compound; method; result
Ga_Ge at the a-Ti0.33(Si,Ge)0.67/Si0.5Ge0.5 interface (layer 1, site 1, neighbors: 1 Ti + 2 Ge + 2 Si, sample 4); HSE06 (VASP, unrelaxed); "segregation energy from the bulk -1.03 eV; shift of the electron barrier 0.162 eV"
B for Si in the film (site 11, with 7 Ti and 2 Si as neighbours) at a contact of amorphous Ti0.50Si0.50 on Si, sample 8; r2SCAN (VASP, relaxed); "segregation energy from the bulk -0.618 eV; shift of the electron barrier -0.0226 eV; volume added by the dopant -6.48 Å³"